Computed values

Compound  Method  Remark  ion-clamped dielectric constant  Density [g/cm³]
amorphous InGaZnO4  r²SCAN  a learned potential made the glass  4.03  5.84